Simulation summary

| Crystal | Case | Theory | Remark | Log10 of the equilibrium fractional coverage by the intact molecule, ignoring reactions (250 °C) |
|---|---|---|---|---|
| hydroxylated m-HfO$_{2}$($\bar{1}$11) (2.3 terminal OH/nm², 2.3 bridging OH/nm²) | tetrakis(dimethylamido)hafnium adsorbed on a full inhibitor layer of (dimethylamino)trimethylsilane (bound by SiMe3(NMe2) + H* → SiC3H9* + C2H7N; 3.1 per nm²), 1.31 nm² cell, gas at 10 Pa | transition-state theory on optB88-vdW//r2SCAN+rVV10 | not checked against measurements; with estimated vibrations | -7.4 |
| amorphous Al2O3 with 7.2 OH per nm² | H2 adsorbed on a full inhibitor layer of butyl(dimethylamino)dimethylsilane (bound by SiMe2(nBu)(NMe2) + H* → SiC6H15* + C2H7N; 2.7 per nm²), 1.11 nm² cell, gas at 10 Pa | transition-state theory on optB88-vdW//r2SCAN+rVV10 | r2SCAN+rVV10 missed its lab check on layers' densities and losses; one patch of a glass that a learned potential made; the slab has a lower form | -9.1 |